{"compound": "HfO2(-111) (monoclinic, fluorinated, 18.3 F/nm²)", "system": "one impact of a neutral 35 eV Ar atom, incident along the normal, on a line that passes 1.14 Å from F 1.0 Å above the top and 1.30 Å from Hf 0.5 Å below the top, slab at 0 K", "method": "r2SCAN molecular dynamics", "remark": "one trajectory, not a mean", "max. recoil energy (target F atoms) [eV]": 7.33}
{"compound": "carbon–sodium neutral-atom pair in isolation", "system": "lowest-lying state found, measured from the free-atom dissociation limit", "method": "scalar-relativistic PBE0", "remark": "not checked against measurements", "pair potential V(r) at r = 1.3 Å [eV]": 6.426, "pair potential V(r) at r = 1.4 Å [eV]": 4.242, "pair potential V(r) at r = 1.5 Å [eV]": 2.176, "pair potential V(r) at r = 1.6 Å [eV]": 0.663, "pair potential V(r) at r = 1.8 Å [eV]": -1.108, "pair potential V(r) at r = 2 Å [eV]": -1.841}